compound; symmetry; case; method; remark; result
Li2NbOsS6; R3; -; SevenNet-0 (machine-learned potential); -; "c11 51.24 GPa; c12 17.53 GPa; c13 5.60 GPa; c33 36.14 GPa; c44 -10.46 GPa"
orthorhombic Fe3Co2Ni7; Pmmm, No. 47; (001)-plane biaxial strain: -3%; DFT-PBE; -; "density of states within about 0.4 eV of the Fermi energy 0.837 states/eV per atom; spin polarization ratio near the Fermi energy -55.35 %; highest spin moment of any atom 2.774 μ_B; strain energy per atom 17.71 meV atom⁻¹; average in-plane stress (tensile positive) -9.011 GPa"
hafnium diselenide; -; two-dimensional structure; PET-OMat-S (machine-learned potential); -; lowest zone-center optical phonon frequency (negative if imaginary) 75.53 cm⁻¹
tetragonal SnGeSi6; P-42m, No. 111; at 3 gigapascals; GFN1-xTB (tight binding); -; cell volume per atom 22.5 Å^3/atom
kalsilite (KAlSiO4); P63, No. 173; -; optB88-vdW; -; orientationally averaged effective hole mass (harmonic average) 1.975 m_e
orthorhombic CaPbZr2O6; Pmm2, No. 25; -; MACE-MPA-0 (machine-learned potential); -; cell volume per atom 15.0 Å^3/atom
CsCl-type CdLa; Pm-3m, No. 221; -; DFT-r2SCAN; without LO-TO splitting; ω_max(Γ) 98 cm⁻¹
GdPb2Sn3; P-421m; -; PBE+U; -; E_form 0.23 eV per atom